First-principles data

Pd₅Cu₂Sb (C2/m, #12), V_Cu (q = 0) defect, 32-atom cell, μi = μi(pure element) by r2SCAN+SOC (remark: doubtful: it includes the strain energy of another functional's geometry) -> E_f 1.07 eV
Ni₉InSn₂ (P4/mmm, #123), V_Sn (q = 0) defect, 48-atom cell, μi = μi(pure element) by r²SCAN -> E_f 3.02 eV
alpha-Y₂NCl₃, V_N (q = 0) defect, 24-atom cell, μi = μi(pure element) by PET-OMat-S (machine-learned potential) -> E_f 4.35 eV
BaCaRu2O8 (R-3), neutral H interstitial, 36-atom cell, from the pure elements by PBEsol (remark: doubtful) -> E_f -1.34 eV
CsTe₂O₆ (Fd3̄m, #227), Teᵢ (q = 0) defect, 36-atom cell, μi = μi(pure element) by rMS-RPBEl (remark: doubtful: it includes the strain energy of another functional's geometry) -> E_f 3.63 eV
Fe₂CoNi (Cm, #8), V_Ni (q = 0) defect, 36-atom cell, μi = μi(pure element) by r²SCAN (remark: doubtful: the cells may differ in a second way, such as a distortion that only some of them made, so their differences needn't come from the stated change) -> E_f 1.64 eV
In₇Te (Fm3̄m, #225), In_Te (q = 0) defect, 32-atom cell, Te-rich growth conditions by PBEsol -> E_f 0.24 eV
CsAgSiAs₂ (C2/m, #12), V_Ag (q = 0) defect, 30-atom cell, μi = μi(pure element) by r²SCAN -> E_f 0.86 eV
Ti₂TaMoS₈ (Imm2, #44), Ta_Ti (q = 0) defect, 24-atom cell, μi = μi(pure element) by TM (remark: doubtful: it includes the strain energy of another functional's geometry) -> E_f 0.50 eV
La₅Pd₂Au (I4/mcm, #140), Au_La (q = 0) defect (14-fold site), 32-atom cell, μi = μi(pure element) by PBEsol -> E_f -0.82 eV
Mg₁₂PdIn₃ (P4/mmm, #123), Bᵢ (q = 0) defect, 32-atom cell, μi = μi(pure element) by rMS-RPBEl (remark: doubtful: it includes the strain energy of another functional's geometry) -> E_f 1.52 eV
Sc₃Ir₂Cu (P4/mmm, #123), V_Sc (q = 0) defect (8-fold site), 24-atom cell, μi = μi(pure element) by r²SCAN -> E_f 4.30 eV